First-principles data

Q: What does LAK on r²SCAN geometries give for a Ga atom (bonded to 4 O at 1.82 to 1.86 Å) in a-InGaZnO4 (low density, 5.24 g/cc) (melt-quench model no. 7, without defects) (remark: such values missed their lab check; a learned potential made the glass)?
A: The quadrupole coupling C_Q of ⁷¹Ga is -13.7 MHz.